Computed values

According to DFT-HSE06, the (100) facet of tetragonal GdScSi (I4/mmm, No. 139) (slab thickness = 8.3 Å) (remark: doubtful: it includes the strain energy of another functional's geometry) has a surface energy of 1.34 J/m^2.

According to DD-RSH-CAM, a neutral O vacancy (4-fold site) in CsFeMo2O8 (P-3) (36-atom cell) (remark: not the ground state; doubtful) has a calculated maximum gap around the Fermi energy of 3.461 eV and a total magnetic moment per cell of 15 Bohr magnetons.

At the DFT-HSE06 level, a slab model of the (100) surface of CdCoOS (thickness ≈ 11 Å, indices referred to the ordered cell, Zn substituted for the outermost Cd) (remark: doubtful: the cells may differ in a second way, such as a distortion that only some of them made, so their differences needn't come from the stated change) shows a calculated energy gap of 1.04 eV.

According to r2SCAN+rVV10, a neutral Se monovacancy (V_Se) (site 1 of 4) in monoclinic RbCrSnSe4 (Pm, No. 6) (28-atom supercell, elemental reference states) (remark: doubtful: the cells may differ in a second way, such as a distortion that only some of them made, so their differences needn't come from the stated change) has an energy of formation of 1.81 eV.

According to DFT-HSE06, a neutral N monovacancy (V_N) (site 4 of 8) in monoclinic ScGaAl6N8 (Pm, No. 6) (32-atom supercell, elemental reference states) (remark: doubtful: it includes the strain energy of another functional's geometry) has an energy of formation of 4.80 eV.

According to DFT-r2SCAN, a Ti substitutional on Hf (Ti_Hf) in cubic HfFe4Pt (F-43m, No. 216) (1 out of 4) (remark: doubtful) has an average DOS within approximately ±0.4 eV of the Fermi level of 0.711 states/eV per atom, a DOS spin polarization near EF of -54.22 %, a total magnetic moment per cell of 38.26 Bohr magnetons and a largest local magnetic moment (spin contribution) of 2.590 Bohr magnetons.

At the mTASK level, a sheet of ZnTe (R-3m) (1 layer) shows an electron band mass of 0.12 m₀.

At the DFT-HSE06 level, monoclinic BaPtAuBi2 (P21/m, No. 11) shows an average DOS within approximately ±0.2 eV of the Fermi level of 0.331 states/eV per atom.

According to r2SCAN+SOC, triclinic La3Pt3Ge (P-1, No. 2) (remark: doubtful: it includes the strain energy of another functional's geometry) has a formation energy from the elements of -1.13 eV/atom.

At the DFT-r2SCAN level, the (110) facet of tetragonal LaYAg2 (P4/mmm, No. 123) (slab thickness = 7.7 Å) shows a calculated energy gap of 0.00 eV.

At the DFT (LDA) level, LaY2In3Se6 (C2/m) (remark: doubtful: it includes the strain energy of another functional's geometry) shows a formation energy from the elements of -1.26 eV/atom.

According to DFT-r2SCAN, the (110) facet of orthorhombic Sc2Ag2Al (Cmmm, No. 65) (slab thickness = 4.2 Å) has a surface energy of 1.32 J/m^2.

At the DFT-PBEsol level, a neutral Sb vacancy in Hf3Ti7Ga3Sb3 (P-62m) (32-atom cell, from the pure elements) shows an energy of formation of 3.90 eV.

According to DFT-r2SCAN, the (100) facet of monoclinic PbSn4Se5 (C2/m, No. 12) (slab thickness = 12.2 Å) (remark: doubtful: the cells may differ in a second way, such as a distortion that only some of them made, so their differences needn't come from the stated change) has a conduction band minimum below the vacuum level of 4.12 eV.

According to DFT-r2SCAN, the (100) facet of tetragonal Rb2KTcO4 (I-4, No. 82) (slab thickness = 15.8 Å) has a ⟨dNN⟩ of 2.157 Å, a slab thickness d between the centres of the outermost atoms of 14.78 Å and a minimum nearest-neighbour distance of 1.778 Å.

At the SOGGA11 level, monoclinic In2Sb4S8ClF (Cm, No. 8) (remark: doubtful: it includes the strain energy of another functional's geometry) shows an E_mix (ref. InSb2S4F and InSb2S4Cl, both C2/m) of -4.754 meV atom⁻¹.